DFT results

Q: What does HSE give for a nearest-neighbor N$_{\mathrm{O}}$–Ba$_{\mathrm{Hf}}$ pair in monoclinic hafnium oxide?
A: The metastable double donor level (+2/+1) above E$_v$ is 2.03 eV, the metastable double donor level (+2/+1) below E$_c$ is 3.66 eV, the metastable double acceptor level (-1/-2) above E$_v$ is 3.49 eV, the metastable double acceptor level (-1/-2) below E$_c$ is 2.20 eV, the metastable triple acceptor level (-2/-3) above E$_v$ is 2.80 eV and the metastable triple acceptor level (-2/-3) below E$_c$ is 2.88 eV.